DFT results

ZnCo6Hf5 [#71] | r2SCAN | ρλ product along the least favorable axis 28.0 ×10⁻¹⁶ Ω m² | charge-current spin polarization Pj 75 %
Pt6Sr2BSb [#166] | r2SCAN | ρλ product along the least favorable axis 28.7 ×10⁻¹⁶ Ω m²
RhGe2 [C2/m] | r2SCAN | ρλ product along the least favorable axis 39.1 ×10⁻¹⁶ Ω m²
CuPt5 [#12] | r2SCAN | ρλ product along the least favorable axis 10.4 ×10⁻¹⁶ Ω m²